Au₅CuSn₆ (P3̄m1, no. 164), (101̄0)-oriented surface, 11.2 Å thin film
functional: r2SCAN
remark: doubtful: it includes the strain energy of another functional's geometry
surface energy: 0.7 J/m2

WMoS₄ (P6̄m2, no. 187), Sc_W, 1 out of 4
functional: PBE+D3(BJ)
substitution energy: 0.4 eV